Simulation summary

According to GGA-PBEsol, neutral Ti<sub>Pt</sub> in TiIrPt<sub>2</sub> (#123) (32-atom cell, chemical potentials of the pure elements) has a formation energy of -0.30 eV.

At the HSEsol level, a (100)-oriented surface of alpha-uranium disilicide (5.8 Å thin film) shows a calculated band gap of 0.00 eV.

According to r²SCAN, chromium gallium carbide MAX phase (#194) has a density of states within about 0.4 eV of the Fermi level of 0.795 states/eV per atom.

According to LDA, a sheet of HfZr<sub>2</sub>S<sub>3</sub>Te<sub>3</sub> (#1) (number of layers: 2) has a density of states within about 0.2 eV of the Fermi level of 0.150 states/eV per atom.